{"formula": "polar orthorhombic (Pca21) ZrO2 with Sc on 12.5% of the cation sites and Ta on 12.5% of the cation sites", "case": "zero stress, one Zr24Sc4Ta4O64 SQS supercell, best unconstrained minimum-energy path found for switching 32 f.u.", "xc": "PBEsol", "remark": "not checked against measurements; the saddle is unconfirmed", "switching barrier [meV per formula unit]": 38.2}
{"formula": "polar orthorhombic (Pca21) ZrO2 with In on 3.12% of the cation sites and Ta on 3.12% of the cation sites", "case": "stress-free, one quasi-random Zr30InTaO64 cell, lowest unconstrained path found for polarization reversal in 32 formula units", "xc": "HSE06 on r2SCAN+rVV10 geometries", "remark": "not checked against measurements", "switching barrier [meV per formula unit]": 37.3}
{"formula": "GaN (wurtzite), Sc content 8.33% of cation sites", "case": "(0001) layer, +3% biaxial strain, one quasi-random Ga44Sc4N48 structure, lowest polarization-inversion path found with no constraint on the path, 48 formula units", "xc": "r2SCAN", "remark": "not checked against measurements", "switching barrier [meV per formula unit]": 90.7}
{"formula": "polar orthorhombic (Pca21) HfO2 with Y on 3.12% of the cation sites and Ta on 3.12% of the cation sites", "case": "zero stress, one Hf30YTaO64 SQS supercell, coherent switching path through the t-phase", "xc": "LDA", "remark": "not checked against measurements", "switching barrier [meV per formula unit]": 71.9, "energy of the reversed state relative to the start, with the dopants left in place [meV per formula unit]": -1.5, "spontaneous polarization (half the charge switched along c) [μC/cm²]": 56.6}
{"formula": "polar orthorhombic (Pca21) ZrO2 with Y on 12.5% of the cation sites and Nb on 12.5% of the cation sites", "case": "zero stress, single Zr24Y4Nb4O64 SQS, homogeneous polarization switching via Pbcm, O ions crossing the cation planes", "xc": "r2SCAN", "remark": "not checked against measurements", "switching barrier [meV per formula unit]": 127.9, "energy of the reversed state relative to the start, with the dopants left in place [meV per formula unit]": 0.7, "spontaneous polarization (half the charge switched along c) [μC/cm²]": 69.2}
{"formula": "GaN (wurtzite), Y content 41.7% of cation sites", "case": "zero stress, one Ga28Y20N48 SQS supercell, best unconstrained minimum-energy path found for switching 48 f.u.", "xc": "r2SCAN+rVV10", "remark": "not checked against measurements", "switching barrier [meV per formula unit]": 46.7}
{"formula": "polar Pca2₁ orthorhombic HfO2", "case": "(011) film, -3% biaxial strain, homogeneous switching via the tetragonal phase", "xc": "r2SCAN", "remark": "not checked against measurements", "switching barrier [meV per formula unit]": 67.6, "spontaneous polarization (half the charge switched along c) [μC/cm²]": 58.3}
{"formula": "Hf0.5Zr0.5O2 (polar orthorhombic, No. 29) doped with Ga on 3.12% of cation sites and F on 1.56% of anion sites", "case": "zero stress, single Zr16Hf15GaO63F SQS, homogeneous polarization switching via Pbcm, O ions crossing the cation planes", "xc": "PBEsol", "remark": "not checked against measurements", "switching barrier [meV per formula unit]": 142.5, "energy of the reversed state relative to the start, with the dopants left in place [meV per formula unit]": -0.7, "spontaneous polarization (half the charge switched along c) [μC/cm²]": 68.3}
{"formula": "Pca2₁ ZrO2 with 6.25% Er on cation sites, compensated by vacancies on 1.56% of O sites", "case": "zero stress, one Zr30Er2O63 SQS supercell, coherent switching path through the t-phase", "xc": "PBEsol", "remark": "not checked against measurements", "switching barrier [meV per formula unit]": 30.1, "energy of the reversed state relative to the start, with the dopants left in place [meV per formula unit]": 11.5, "spontaneous polarization (half the charge switched along c) [μC/cm²]": 49.1}
{"formula": "Pca2₁ HfO2 with 6.25% Al on cation sites, compensated by vacancies on 1.56% of O sites", "case": "(111) film with εxx = εyy = +2% in the film plane, one Hf30Al2O63 SQS supercell, homogeneous reversal via space group Pbcm, O atoms traversing the cation planes", "xc": "HSE06 on r2SCAN+rVV10 geometries", "remark": "not checked against measurements", "switching barrier [meV per formula unit]": 195.9}
{"formula": "Al0.75Sc0.25N (wurtzite), Lu content 12.5% of cation sites", "case": "stress-free, one Al30Sc12Lu6N48 SQS, homogeneous ferroelectric reversal along the path through the layered-hexagonal nonpolar reference", "xc": "r2SCAN+rVV10", "remark": "not checked against measurements", "switching barrier [meV per formula unit]": 97.7, "energy of the reversed state relative to the start, with the dopants left in place [meV per formula unit]": 7.9, "spontaneous polarization (half the charge switched along c) [μC/cm²]": 104.2}
{"formula": "wurtzite GaN with Er on 4.17% of the cation sites", "case": "stress-free, one quasi-random Ga46Er2N48 cell, uniform polarization reversal through the layered hexagonal structure", "xc": "r2SCAN", "remark": "not checked against measurements", "switching barrier [meV per formula unit]": 461.3, "energy of the reversed state relative to the start, with the dopants left in place [meV per formula unit]": 0.0, "spontaneous polarization (half the charge switched along c) [μC/cm²]": 130.8}
{"formula": "Al0.75Sc0.25N (wurtzite), La content 8.33% of cation sites", "case": "stress-free, one Al32Sc12La4N48 SQS, homogeneous ferroelectric reversal along the path through the layered-hexagonal nonpolar reference", "xc": "LDA", "remark": "not checked against measurements", "switching barrier [meV per formula unit]": 136.4, "energy of the reversed state relative to the start, with the dopants left in place [meV per formula unit]": 22.8, "spontaneous polarization (half the charge switched along c) [μC/cm²]": 110.4}
{"formula": "Pca2₁ HfO2 with 3.12% Cd on cation sites, compensated by vacancies on 1.56% of O sites", "case": "zero stress, single Hf31CdO63 SQS, homogeneous polarization switching via Pbcm, O ions crossing the cation planes", "xc": "PBEsol", "remark": "not checked against measurements", "switching barrier [meV per formula unit]": 166.0, "energy of the reversed state relative to the start, with the dopants left in place [meV per formula unit]": 0.0, "spontaneous polarization (half the charge switched along c) [μC/cm²]": 65.9}
{"formula": "titanium-doped HfO2 in the polar Pca2_1 phase, Ti on 9.38% of cation sites", "case": "fully relaxed at zero stress, one Hf29Ti3O64 special quasirandom structure, uniform switching path that exchanges the polar and spacer layers", "xc": "PBEsol", "remark": "not checked against measurements", "switching barrier [meV per formula unit]": 58.8, "energy of the reversed state relative to the start, with the dopants left in place [meV per formula unit]": 0.1, "spontaneous polarization (half the charge switched along c) [μC/cm²]": 53.1}
{"formula": "Pca2₁ Hf0.5Zr0.5O2 with 6.25% Y on cation sites, compensated by vacancies on 1.56% of O sites", "case": "(001) layer, +3% biaxial strain, one quasi-random Hf15Zr15Y2O63 structure, lowest polarization-inversion path found with no constraint on the path, 32 formula units", "xc": "r2SCAN+rVV10", "remark": "not checked against measurements; the path passes a structure below both polar states; its saddle is one of uniform reversal", "switching barrier [meV per formula unit]": 16.3}